Computed values

optB88-vdW//rev-vdW-DF2 predicts that the reaction SiH3OC(CH3)(CHC(CH3)(O))* → acac* + SiH3* on Cu(111) (acac: acetylacetonate) (remark: the same calculation in rev-vdW-DF2 missed its lab check; a lower, chelated state may have been missed; it probably has a faster way to split) has a reaction barrier measured from the adsorbed reactant of 0.54 eV.

B2GP-PLYP-D3(BJ)//ωB97X-D3(BJ) gives the polar dissociation of an isolated RhH(CO)$_4$ molecule to Rh(CO)$_4$⁺ and H⁻ by electron impact (remark: not checked against measurements) a 0 K thermochemical threshold energy of 9.11 eV.

r2SCAN+rVV10 predicts that Gd-doped tetragonal (P42/nmc) Hf$_{0.5}$Zr$_{0.5}$O$_2$ with Gd on 6.25% of cation sites and compensating vacancies on 1.56% of O sites (coherent with the (001) plane of the polar phase at +3% biaxial strain, in its own most stable orientation, one SQS supercell (Hf$_{15}$Zr$_{15}$Gd$_2$O$_{63}$)) (remark: the tetragonal cell is distorted, and is tetragonal only on average) has a density of 7.864 g cm⁻³ and an effective polar optical phonon frequency of 256 1/cm.

HSE06 ΔSCF on r2SCAN+rVV10 geometries predicts that an N atom (bonded to 2 C and Si, and to Zr of the surface) of intact adsorbed SiMe3(NMe2) on pristine ($\bar{1}$11) facet of m-ZrO$_2$ (coverage = 0.75/nm2) (remark: not checked against measurements) has a N 1s binding energy shift vs. N bound to 2 C and Si in gas-phase DMATMS of 0.52 eV.

optB88-vdW//rev-vdW-DF2 gives the reaction Nb(N(CH3)2)2* → Nb(CH3NCH2)(N(CH3)2)* + H* on Si-terminated NbSi2(10-12) (remark: this method puts whole depositions too far uphill) a ΔE$_{rxn}$ (species adsorbed separately) of -0.04 eV.

transition-state theory on r2SCAN+rVV10 predicts that MoCl5 adsorbed on a full inhibitor layer of aniline (bound by aniline + OH* → C6H6N* + H2O; 4.2 per nm²), less one molecule per cell, on native copper oxide modeled as Cu$_2$O(100) with 5.6 bridging OH nm⁻² (surface cell area 1.43 nm²) (remark: not checked against measurements; the adsorbed precursor is ionized, so this holds only at about one per cell; with estimated vibrations) has a k$_B$ T² d ln k$_{des}$/dT for molecular desorption at 400 °C of 1.86 eV, a log10 of the desorption prefactor of the molecularly adsorbed species in s⁻¹ at 400 °C of 16.2, a log10 of the molecular desorption rate constant in s⁻¹ at 250 °C of -1.7, a log10 of the molecular desorption rate constant in s⁻¹ at 400 °C of 2.3 and a log10 of the molecular desorption rate constant in s⁻¹ at 550 °C of 4.9.

DFT (r2SCAN) gives RhAs (rhodium monoarsenide) (space group Pnma, no. 62) (r2SCAN cell and atomic positions, with c > a > b) a ⟨v$_F$⟩ of 4.21 ×10⁵ m/s.

LAK gives ZrRhGa (space group P$\bar{6}$2m, no. 189) (r2SCAN-optimized geometry) an areal ballistic conductance for transport normal to the (0001) plane of 0.560 ×10¹⁵ S/m², an areal ballistic conductance for transport normal to the (10$\bar{1}$0) plane of 0.305 ×10¹⁵ S/m², an areal ballistic conductance for transport normal to the (11$\bar{2}$0) plane of 0.307 ×10¹⁵ S/m² and an areal ballistic conductance for transport normal to the (10$\bar{1}$1) plane of 0.525 ×10¹⁵ S/m².

r2SCAN + Boltzmann transport with a constant relaxation time predicts that Sc2RuSi2 (space group C2/m) (r2SCAN structure, axes b < c < a) (remark: this method missed its lab check on Hall coefficients for a constant mean free path; a component's sign depends on the scattering that is assumed; so anisotropic that a polycrystal's value can lie far from the mean) has a directional mean of the ordinary Hall coefficient for ω$_{cτ}$ ≪ 1 at 295 K (R$_H$ < 0 for electrons) of 6.89 ×10⁻¹⁰ m³/C.

DFT (r2SCAN) predicts that KNb$_4$O$_6$ (space group P4/mmm, no. 123) (r2SCAN-optimized geometry) has a product of bulk resistivity and electron mean free path for current along a, with constant mean free path of 20.1 ×10⁻¹⁶ Ω m², a product of bulk resistivity and electron mean free path for current along c, with constant mean free path of 19.6 ×10⁻¹⁶ Ω m² and a ρλ product (constant mean free path, from the direction-averaged conductivity) of 20.0 ×10⁻¹⁶ Ω m².

DFT (r2SCAN) gives one N atom replacing one O atom in amorphous In-Ga-Zn oxide (In:Ga:Zn atomic ratio 10:1:1) (oxygen site, nearest neighbors in the defect-free cell: Zn 1.97 Å, In 2.13 Å, Ga 2.15 Å, In 2.21 Å) (remark: a learned potential made the glass; not checked against measurements, and a related check on crystals missed; one site in one model) a reaction energy E$_r$ for occupying the vacant O site from ½N$_2$ (charge state going from +2 to -1, electron chemical potential at the CBM, negative if downhill) of 2.42 eV.

LAK on r2SCAN geometries predicts that the nearest metal to an H on metal at interstitial H (charge -1) in amorphous In-Ga-Zn oxide (In:Ga:Zn = 2:2:1) (remark: such values missed their lab check; a learned potential made the glass; some sites include a lasting rearrangement of the glass; most sites probably have a lower form) has an absolute ⁷¹Ga C_Q (highest of 10 sites where that metal is Ga) of 29.2 MHz, a 1σ scatter in the magnitude of C_Q(⁷¹Ga) over 10 sites occupied by Ga of 5.9 MHz, a size of the quadrupole coupling C_Q of ⁷¹Ga (mean over the 3 sites where it's bonded to 3 O and 1 H) of 19.6 MHz and a size of the quadrupole coupling C_Q of ⁷¹Ga (mean over the 6 sites where it's bonded to 4 O and 1 H) of 18.3 MHz.

HSE06-D3(BJ)//r2SCAN+rVV10 predicts that the reaction [C6H6N]* + Hf(OtBu)4 → OtBu* + [C6H6N]Hf(OtBu)3 (Hf(OtBu)4 = tetrakis(tert-butoxo)hafnium) at a full inhibitor layer of aniline (bound by aniline + OH* → C6H6N* + H2O; 4.2 per nm²), less one molecule per cell, on amorphous HfO$_2$ surface with an OH density of 6.7 nm⁻² (surface cell area 1.19 nm²) (remark: not checked against measurements; an unconfirmed saddle; crowded by its periodic images; one patch of a glass that a learned potential made) has an activation energy from the adsorbed state of 2.14 eV.

rev-vdW-DF2//r2SCAN+rVV10 predicts that the removal of one surface atom as SiF2(g) on F-exchanged Si(100)-(2×1):Cl (one Cl per dimer atom) with 1.7 Cl per nm² converted to F (1.18 nm² supercell) (remark: not checked against measurements; an upper bound) has a removal energy at the easiest site found, with any ligands taken from the surface of 4.32 eV.

harmonic transition-state theory on RPBE//rev-vdW-DF2 gives the transformation of surface-bound Ta(NH$_2$)Cl$_5$ into surface-bound Ta(HCl)(NH)Cl$_4$ on the nitrogen-terminated (10$\bar{1}$1) face of epsilon-TaN (remark: the barrier may be too low, as DFT didn't follow the whole path) a log10(k$_f$/s⁻¹) at 200 °C of 0.4, a log10(k$_f$/s⁻¹) at 300 °C of 2.8, a log10(k$_f$/s⁻¹) at 400 °C of 4.5 and a log10 k$_r$ (s⁻¹) for the reverse reaction at 300 °C of 9.1.

DD-RSH-CAM predicts that a Nb$_\text{Ge}$ center in zincblende Ge$_{0.5}$Si$_{0.5}$ (remark: less sure for a partly filled d or f shell; a charge may not be stable) has a (0/+) level relative to the valence band maximum of 0.18 eV, a (0/+) level's depth below the conduction band minimum of 0.83 eV, a (−/0) level relative to the valence band maximum of 0.33 eV and a (−/0) level's depth below the conduction band minimum of 0.68 eV.

LAK on r2SCAN geometries gives a Zn atom (bonded to 4 O; 3.24 Å from the defect) at interstitial H (charge +1; as a hydroxyl; nearest metals Zn at 2.3 Å, Zn at 2.4 Å, Zn at 2.5 Å, Zn at 2.7 Å and Zn at 3.0 Å) in amorphous Ga-Zn-O with Ga:Zn = 1:5 (remark: such values missed their lab check; a learned potential made the glass) a C_Q (e²qQ/h) of ⁶⁷Zn of 18.5 MHz.

PBEsol on HSE06 geometries gives a Mg$_\text{In}$ center in bixbyite diindium trioxide (charge +1, spin 1, on the In site with 6 O at a mean 2.19 Å, about C1 symmetry, nucleus: O with 1 Mg at 2.08 Å and 3 In at 2.19 to 2.32 Å, 3.39 Å from the atom with the most spin) (remark: a lower, rearranged state exists) an isotropic part of the ¹⁷O hyperfine tensor of -11.2 MHz, an electron–nuclear dipolar coupling constant T for ¹⁷O (A∥ = A$_{iso}$ + 2T) of -20.9 MHz, a C$_Q$(¹⁷O) of -3.92 MHz and a Voronoi spin population of the atom of 0.272 electrons.

ωB97X-D3(BJ) gives gaseous FeOF2⁻ (sextet, anion of: difluorooxoiron) a net atomic charge of iron in the Hirshfeld scheme of 0.42 e, a net atomic charge of oxygen in the Hirshfeld scheme of -0.57 e, a Hirshfeld charge on each F atom of -0.42 e, a Hirshfeld atomic spin population of iron of 4.05, a Hirshfeld atomic spin population of oxygen of 0.68 and a Hirshfeld spin on each F of 0.14.

scalar-relativistic Hartree-Fock gives a free pair of neutral ruthenium and bismuth atoms (lowest-energy state found, separate α and β spatial orbitals) (remark: unlike r2SCAN's) a net number of unpaired spins at a separation of 0.5 Å of 3, a net number of unpaired spins at a separation of 0.9 Å of 1, a net number of unpaired spins at a separation of 1.4 Å of 3, a net number of unpaired spins at a separation of 1.5 Å of 5 and a net number of unpaired spins at a separation of 1.6 Å of 5.

DFT (r2SCAN) predicts that C trapped at a vacancy of Rh in RhAl (space group Pm-3m) (C next to 4 Al and 1 Rh) has a d$_{min}$(C-Al) of 2.00 Å, a d$_{min}$(C-Rh) of 2.11 Å and an off-centre distance of carbon from the closest ideal rhodium site (vacated) of 1.14 Å.

PBEsol ΔSCF on r2SCAN+rVV10 geometries gives a C atom (bonded to 3 H and O; one of 4 alike) of intact adsorbed Hf(OMe)4 on amorphous Al2O3 with 7.2 OH per nm² (coverage 0.90 per nm²) (remark: its lab check passed, but had no case like this; one small patch, and a learned potential made the glass; the surface is metastable, as it has a lower form; partly dissociated, with a bond stretched by over 18%; a bond of the surface opens) a C 1s binding energy (referenced to the vacuum level of the adsorbate-free surface, calibrated to one measured line) of 291.27 eV.

rev-vdW-DF2 predicts that SiCl2 adsorbed on Si-terminated tetragonal MoSi2(112) precovered with 3.2 CH per nm² (supercell area of 1.24 nm²) (remark: this method missed its lab check on clean surfaces; the surface itself rearranges) has an energy of adsorption (negative = exothermic) of -2.39 eV and a change in E$_{ads}$ with respect to the pristine surface (positive = less strongly bound) of -0.25 eV.

ωB97M-V//ωB97X-D3(BJ) gives gaseous AsH2(NCO) (name: (isocyanato)arsine) an As 4p contribution to the orbital occupied by the extra electron at the optimized anion geometry of 74 %, a N 2p contribution to the orbital occupied by the extra electron at the optimized anion geometry of 12 %, an O 2p contribution to the orbital occupied by the extra electron at the optimized anion geometry of 5 % and an RMS radius of the excess-electron orbital in the relaxed anion of 2.1 Å.